{"formula": "PbSO3", "sg": "P21/m", "case": "Ga substituting for Pb, 1 in 6", "xc": "GGA-PBEsol", "substitution energy [eV]": 1.70}
{"formula": "rutile GeO2", "case": "phosphorus dopant on an oxygen site (P_O), substituted fraction x = 1/16", "xc": "optB88-vdW", "remark": "doubtful: it includes the strain energy of another functional's geometry", "substitution energy [eV]": 6.38}
{"formula": "pyrite-type PdSe2", "case": "rhodium dopant on a palladium site (Rh_Pd), substituted fraction x = 1/8", "xc": "r2SCAN meta-GGA", "substitution energy [eV]": -0.56}
{"formula": "ordered W0.5Mo0.5Te2", "sg": "P-6m2, No. 187", "case": "bismuth dopant on a tellurium site (Bi_Te) (next to 3 W), substituted fraction x = 1/16", "xc": "rVV10", "substitution energy [eV]": 1.48}
{"formula": "ordered Sn0.125Si0.375Ge0.5", "sg": "P3m1, No. 156", "case": "arsenic dopant on a germanium site (As_Ge) (site 2 of 4), substituted fraction x = 1/16", "xc": "r2SCAN meta-GGA", "remark": "doubtful: it includes the strain energy of another functional's geometry", "substitution energy [eV]": 0.03}
{"formula": "WSiC2", "sg": "R3m, No. 160", "case": "aluminum dopant on a silicon site (Al_Si), substituted fraction x = 1/7", "xc": "GGA-PBEsol", "substitution energy [eV]": 0.17}
{"formula": "HfWSe2Te2", "sg": "P-6m2, No. 187", "case": "bismuth dopant on a tellurium site (Bi_Te), substituted fraction x = 1/8", "xc": "DFT-LDA", "remark": "doubtful: it includes the strain energy of another functional's geometry", "substitution energy [eV]": 0.10}
{"formula": "delafossite YCuO2", "sg": "R-3m", "case": "Mg substituting for Cu, 1 in 7", "xc": "PET-OMat-S (machine-learned potential)", "substitution energy [eV]": -1.51}
{"formula": "InGaSSe", "sg": "R3m", "case": "Sb substituting for Se, 1 in 7", "xc": "PBE+D3(BJ)", "substitution energy [eV]": 1.71}
{"formula": "B2 AlRu", "sg": "Pm-3m, No. 221", "case": "silicon dopant on an aluminum site (Si_Al), substituted fraction x = 1/16", "xc": "GGA-PBEsol", "substitution energy [eV]": -0.63}
{"formula": "SnGe2SSe2", "sg": "P3m1, No. 156", "case": "bismuth dopant on a sulfur site (Bi_S), substituted fraction x = 1/4", "xc": "AM05", "remark": "doubtful: it includes the strain energy of another functional's geometry", "substitution energy [eV]": 1.62}
{"formula": "Mg2SiO4", "sg": "P-3m1", "case": "N substituting for O (site 1 of 2), 1 in 24", "xc": "GGA-PBEsol", "substitution energy [eV]": 5.84}
{"formula": "ordered W0.5Mo0.5Al5", "sg": "P312, No. 149", "case": "gallium dopant on an aluminum site (Ga_Al) (site 2 of 5), substituted fraction x = 1/30", "xc": "SevenNet-l3i5 (machine-learned potential)", "substitution energy [eV]": 0.36}
{"formula": "ordered CdSe0.75S0.25", "sg": "P-43m, No. 215", "case": "tellurium dopant on a sulfur site (Te_S), substituted fraction x = 1/4", "xc": "GGA-PBE", "substitution energy [eV]": 0.38}
{"formula": "TaWO4", "sg": "P-42_1m, No. 113", "case": "nitrogen dopant on an oxygen site (N_O) (next to 2 Ta and 1 W), substituted fraction x = 1/16", "xc": "r²SCAN+rVV10", "substitution energy [eV]": 2.96}
{"formula": "ordered WGe0.75Si1.25", "sg": "Cm, No. 8", "case": "zirconium dopant on a tungsten site (Zr_W) (site 2 of 4), substituted fraction x = 1/12", "xc": "optB88-vdW", "remark": "doubtful: it includes the strain energy of another functional's geometry", "substitution energy [eV]": -1.06}
{"formula": "ordered Ga0.5Al0.5P0.75Sb0.25", "sg": "R3m, No. 160", "case": "tellurium dopant on an antimony site (Te_Sb), substituted fraction x = 1/4", "xc": "DFT-LDA", "remark": "doubtful", "substitution energy [eV]": -0.11}
{"formula": "Li3FeN2", "sg": "C2/c", "case": "Ag substituting for Li (next to 2 Fe, 4 Li and 4 N), 1 in 12", "xc": "MACE-MPA-0 (machine-learned potential)", "substitution energy [eV]": 2.70}
{"formula": "ordered GaTe0.25Se0.5S0.25", "sg": "P3m1, No. 156", "case": "phosphorus dopant on a tellurium site (P_Te), substituted fraction x = 1/4", "xc": "MACE-MPA-0+D3(BJ) (machine-learned potential)", "substitution energy [eV]": 0.42}
{"formula": "ordered ZnSn0.5Si0.5O3", "sg": "P2_1/c, No. 14", "case": "germanium dopant on a silicon site (Ge_Si), substituted fraction x = 1/4", "xc": "GGA-PBEsol", "substitution energy [eV]": 2.93}
{"formula": "Cu3Ca2SrO6", "sg": "P2/m, No. 10", "case": "chlorine dopant on an oxygen site (Cl_O) (site 1 of 2), substituted fraction x = 1/12", "xc": "GGA-PBE", "substitution energy [eV]": 1.69}
{"formula": "InSc2YN4", "sg": "P4/mmm, No. 123", "case": "carbon dopant on a nitrogen site (C_N) (next to 2 In and 4 Sc), substituted fraction x = 1/16", "xc": "GGA-PBEsol", "remark": "doubtful", "substitution energy [eV]": 3.58}
{"formula": "Sc2PCl3", "sg": "P4/mmm", "case": "Hf substituting for Sc, 1 in 8", "xc": "GGA-PBE", "remark": "doubtful: it includes the strain energy of another functional's geometry", "substitution energy [eV]": 0.97}
{"formula": "ordered GaP0.2As0.8", "sg": "Cm, No. 8", "case": "selenium dopant on an arsenic site (Se_As) (site 1 of 2), substituted fraction x = 1/12", "xc": "GGA-PBEsol", "remark": "doubtful", "substitution energy [eV]": 0.41}
{"formula": "Ga5CoY", "sg": "P4/mmm, No. 123", "case": "palladium dopant on a cobalt site (Pd_Co), substituted fraction x = 1/4", "xc": "PET-OMat-S (machine-learned potential)", "substitution energy [eV]": -0.39}
{"formula": "Mg2BaP2", "sg": "P-3m1, No. 164", "case": "copper dopant on a magnesium site (Cu_Mg), substituted fraction x = 1/12", "xc": "PET-OMAD-S (machine-learned potential)", "substitution energy [eV]": 1.69}
{"formula": "Cu2HgSiSe4", "sg": "I-4", "case": "Bi substituting for Si, 1 in 4", "xc": "GGA-PBE", "substitution energy [eV]": 0.98}
{"formula": "Ta2Si", "sg": "I4/mcm, No. 140", "case": "nickel dopant on a silicon site (Ni_Si), substituted fraction x = 1/8", "xc": "GGA-PBE", "remark": "doubtful: it includes the strain energy of another functional's geometry", "substitution energy [eV]": 0.32}
{"formula": "CsCl-type AlSc", "case": "tantalum dopant on a scandium site (Ta_Sc), substituted fraction x = 1/16", "xc": "PET-MAD-S 1.6 (machine-learned potential)", "substitution energy [eV]": 1.26}
{"formula": "Ti3Nb2N5", "sg": "C2/m", "case": "S substituting for N (site 3 of 3), 1 in 15", "xc": "r2SCAN meta-GGA", "remark": "doubtful: it includes the strain energy of another functional's geometry", "substitution energy [eV]": 2.34}
{"formula": "RbCsSCl6", "sg": "F-43m, No. 216", "case": "selenium dopant on a sulfur site (Se_S), substituted fraction x = 1/4", "xc": "PET-OMat-S (machine-learned potential)", "substitution energy [eV]": -1.24}
{"formula": "Al6MoTi", "sg": "C2/m, No. 12", "case": "zinc dopant on an aluminum site (Zn_Al) (next to 8 Al, 3 Mo and 1 Ti), substituted fraction x = 1/18", "xc": "GGA-PBEsol", "substitution energy [eV]": 0.19}